Simulation summary

formula  symmetry  system  measured  functional  remark  surface energy σ [J/m²]
ordered Mg0.5Zn0.5O  Pmc2_1  (010) surface, 11.2 Å slab  -  DFT (PBEsol)  -  1.31
Mo2N2RuTi  Imm2  (100) surface, 8.3 Å slab  -  PET-MAD-S 1.6 (machine-learned potential)  -  1.93
C2CrMo3N2  P-6m2  (11-20) surface, 5.6 Å slab  -  SevenNet-l3i5 (machine-learned potential)  -  2.28
C2ScTa  R-3m  (11-20) surface, 4.8 Å slab  -  DFT (PBEsol)  doubtful: it includes the strain energy of another functional's geometry  3.71
Al2MnMo3  P4mm  (110) surface, 4.4 Å slab  -  DFT (PBEsol)  doubtful  2.26
Ga3Pt2  P-3m1  (0001) surface, 15.7 Å slab  -  PET-MAD-S 1.6 (machine-learned potential)  -  1.25
manganese distannide  I4/mcm  (101) surface, 4.1 Å slab  -  DFT (r2SCAN)  doubtful: it includes the strain energy of another functional's geometry  0.59
α-beryllium monoxide  -  (10-10) surface, 18.7 Å slab  -  DFT (r2SCAN)  doubtful: it includes the strain energy of another functional's geometry  1.53
ordered Cd0.2Zn0.8S  R3m  (11-20) surface, 7.7 Å slab  -  DFT (PBEsol)  -  0.46
FeGe2Ni  Pmn2_1  (010) surface, 5.5 Å slab  -  DFT (PBEsol)  doubtful  2.50
BiCuOTe  P4/nmm  (100) surface, 6.0 Å slab  -  DFT (r2SCAN)  -  0.44
HfZrO4  I41/a  (110) surface, 5.4 Å film  -  PET-OMat-S+D3(BJ) (machine-learned potential)  -  1.97
α-cristobalite silicon(IV) oxide  -  (100) surface, 7.6 Å slab  SiO2 (amorphous): mean surface energy 0.26 J/m² (siloxane (Si-O-Si) surface)  BKS (force field)  -  1.82
Be3MgO4  P3m1  (11-20) surface, 5.7 Å slab  -  SevenNet-l3i5 (machine-learned potential)  -  0.59
silicon(IV) selenide  I-42d  (110) surface, 6.0 Å slab  -  PET-OMat-S (machine-learned potential)  -  0.44
PSnSr  P4/nmm  (100) surface, 4.3 Å slab  -  DFT-LDA  doubtful: it includes the strain energy of another functional's geometry  0.85
O4SnV  Cmmm  (100) surface, 13.0 Å slab  -  vdW-DF-C09  doubtful: it includes the strain energy of another functional's geometry  1.22
AgAl  R-3m  (11-20) surface, 7.4 Å slab  -  PW91  doubtful: it includes the strain energy of another functional's geometry  0.77
CuMgS2  C2/m  (100) surface, 6.7 Å slab  -  DFT (PBEsol)  -  0.46
Ga4Na  I4/mmm  (100) surface, 8.4 Å slab  -  rev-vdW-DF2  doubtful: it includes the strain energy of another functional's geometry  0.67
zinc-blende indium monoantimonide  F-43m  (110) surface, 13.8 Å slab  -  DFT-LDA  doubtful: it includes the strain energy of another functional's geometry  0.54
barium tellurite  P2_1/m  (001) surface, 13.5 Å slab  -  DFT (PBEsol)  -  0.19
calcium pernitride  I4/mmm  (100) surface, 10.6 Å slab  -  DFT (PBEsol)  -  0.64
AlB3N2P2  Cm  (010) surface, 7.6 Å slab  -  DFT-LDA  doubtful: it includes the strain energy of another functional's geometry  0.83
NbS4V  Cmmm  (100) surface, 4.1 Å slab  -  DFT (PBEsol)  -  0.88
MnZnS2  P3m1  (11-20) surface, 5.8 Å film  -  DFT-LDA  not the ground state; doubtful: it includes the strain energy of another functional's geometry  0.66
dinickel silicide  Pnma  (010) surface, 5.6 Å slab  -  DFT (PBE)  doubtful: it includes the strain energy of another functional's geometry  1.94
AlAsGa2Sb2  I-4m2  (100) surface, 8.0 Å slab  -  SevenNet-0 (machine-learned potential)  -  0.10
Mg2Zn  I4/mmm  (101) surface, 9.3 Å slab  -  PET-OMAD-S (machine-learned potential)  -  0.90
CaClF  P6_3/mmc  (11-20) surface, 5.9 Å slab  -  DFT (r2SCAN)  -  0.67
BiSb  R3m  (11-20) surface, 6.7 Å film  -  SevenNet-l3i5 (machine-learned potential)  -  0.40
magnesium monoxide  Fm-3m  (110) surface, 22.5 Å slab  MgO (Fm-3m): mean surface energy 1.2 J/m² (298 K)  PET-OMAD-S+D3(BJ) (machine-learned potential)  -  2.87